Calculated properties

dielectric-dependent r2SCAN hybrid on r2SCAN geometries run on SiC (space group F-43m, no. 216), Ta substituting for Si at an undissociated screw dislocation, Burgers vector 1/2⟨110⟩, line along ⟨110⟩, core structure: glide set, reconstructed with a double period, one defect per 12.3 Å of line (remark: the same calculation in r2SCAN missed its lab check in Si) finished: segregation energy to the dislocation for charge state +1, sign chosen so that positive means attraction = 1.24 eV
r2SCAN run on Si (space group Fd-3m), interstitial He at the 90° Shockley partial, Burgers vector 1/6⟨112⟩, line along ⟨110⟩, glide plane (111), core structure: glide set, with the single-period reconstruction, one defect per 15.4 Å of line (remark: this method missed its lab check; the clean core has a lower form, which was corrected for) finished: defect–dislocation binding energy at E_F = E_V + 0.08 eV, positive for attraction = 0.39 eV, defect–dislocation binding energy at E_F = E_V + 0.59 eV, positive for attraction = 0.39 eV
dielectric-dependent r2SCAN hybrid on r2SCAN geometries run on GaAs (space group F-43m, no. 216), N on As's site at the Ga core of the perfect 60° dislocation, Burgers vector 1/2⟨110⟩, line along ⟨110⟩, glide plane (111), core structure: glide set, with a 5/7 ring and a single period, one defect per 16.0 Å of line (remark: the same calculation in r2SCAN missed its lab check in Si) finished: segregation energy to the dislocation for charge state 0, sign chosen so that positive means attraction = 1.03 eV
HSE06 on r2SCAN geometries run on InP (space group F-43m, no. 216), gallium on the indium sublattice at the In-core 30° Shockley partial dislocation, Burgers vector 1/6⟨112⟩, line along ⟨110⟩, glide plane (111), core structure: glide set, with its core atoms paired along the line, one defect per 16.7 Å of line (remark: the same calculation in r2SCAN missed its lab check in Si) finished: defect–dislocation binding energy at E_F = E_V + 0.83 eV, positive for attraction = 0.16 eV, defect–dislocation binding energy at E_F = E_V + 1.33 eV, positive for attraction = 0.14 eV